Computed values

DFT (PBEsol) gives Hf2Nb2CrN5 (R3m, rhombohedral) an a-axis lattice constant of 3.110 Å, a lattice parameter c of 37.27 Å, a density ρ of 10.61 g cm⁻³, an average nearest-neighbor distance of 2.165 Å, a minimum first-shell coordination distance d_min of Hf of 2.190 Å and a largest Hf–ligand distance in the first coordination shell of 2.208 Å.

DFT (PBEsol) gives NiAs-type MoN (P63/mmc) (+1% uniaxial strain along [0001]) an a-axis lattice constant of 2.888 Å, a lattice parameter c of 5.490 Å, a density ρ of 9.209 g cm⁻³, an average nearest-neighbor distance of 2.160 Å, a minimum first-shell coordination distance d_min of N of 2.160 Å and a largest N–ligand distance in the first coordination shell of 2.160 Å. Experimentally, unstrained MoN (hexagonal) has a density of 9.2 g/cm³ (298 K).

DFT (r2SCAN) gives Si5C3 (Cm, monoclinic) (-2.4% biaxial strain in the (001) plane) an a-axis lattice constant of 10.47 Å, a lattice parameter b of 3.145 Å, a lattice parameter c of 6.016 Å, a density ρ of 2.990 g cm⁻³, an average nearest-neighbor distance of 1.839 Å and a minimum first-shell coordination distance d_min of Si of 1.858 Å.

DFT (PBEsol) predicts that AlMoN2 (P-3m1, trigonal) (at 1.5 GPa) has an a-axis lattice constant of 2.818 Å, a lattice parameter c of 5.264 Å, a density ρ of 6.922 g cm⁻³, an average nearest-neighbor distance of 2.050 Å, a minimum first-shell coordination distance d_min of Mo of 2.187 Å and a largest Mo–ligand distance in the first coordination shell of 2.187 Å.